Simulation summary

When the (110) surface plane of tetragonal CdZn2O3 [I4/mmm, no. 139] (4.5 Å film) is calculated with r2SCAN, the VBM depth below vacuum is 5.1 eV.
We ran LDA on the (100) surface plane of tetragonal Ti4Fe [I4/m, no. 87] (10.6 Å film) and found that its WF is 3.7 eV.